amorphous Hf69La17Al14 oxynitride with 27% N / r2SCAN+rVV10 (remark: a learned potential made the glass) / mass density ρ_m: 8.221 g cm⁻³ / E: 137.622 GPa / mean coordination of the cations: 5.824 / avg. bond length: 2.170 Å / energy of formation ΔE_f: -3.088 eV per atom
melt-quenched amorphous (SiO2)0.81(MgO)0.19 / r2SCAN+rVV10 (remark: a learned potential made the glass) / mass density ρ_m: 2.423 g cm⁻³ / E: 75.033 GPa / mean coordination of the cations: 4.107 / avg. bond length: 1.709 Å / energy of formation ΔE_f: -2.952 eV per atom
amorphous Ta86Hf14 oxide / r2SCAN+rVV10 (remark: a learned potential made the glass) / mass density ρ_m: 7.442 g cm⁻³ / E: 91.895 GPa / mean coordination of the cations: 5.707 / avg. bond length: 1.976 Å / energy of formation ΔE_f: -3.099 eV per atom
melt-quenched amorphous (HfO2)0.35(TeO2)0.65 / r2SCAN+rVV10 (remark: a learned potential made the glass) / mass density ρ_m: 6.530 g cm⁻³ / E: 61.575 GPa / mean coordination of the cations: 4.798 / avg. bond length: 2.027 Å / energy of formation ΔE_f: -2.011 eV per atom
melt-quenched amorphous Si0.95B0.05O0.643N0.888 / r2SCAN+rVV10 (remark: a learned potential made the glass) / mass density ρ_m: 2.728 g cm⁻³ / E: 173.189 GPa / mean coordination of the cations: 3.946 / avg. bond length: 1.691 Å / energy of formation ΔE_f: -1.746 eV per atom
melt-quenched amorphous (SnO2)0.545(ZnO)0.408(Ga2O3)0.047 / r2SCAN+rVV10 (remark: a learned potential made the glass) / mass density ρ_m: 6.235 g cm⁻³ / E: 117.451 GPa / mean coordination of the cations: 5.197 / avg. bond length: 2.034 Å / energy of formation ΔE_f: -1.730 eV per atom
melt-quenched amorphous Ga28As36S36 / r2SCAN+rVV10 (remark: a learned potential made the glass) / dens.: 4.06 g cm⁻³
amorphous Al59Si26Zr15 oxide / r2SCAN+rVV10 (remark: a learned potential made the glass) / mass density ρ_m: 3.354 g cm⁻³ / E: 127.378 GPa / mean coordination of the cations: 4.659 / avg. bond length: 1.831 Å / energy of formation ΔE_f: -3.195 eV per atom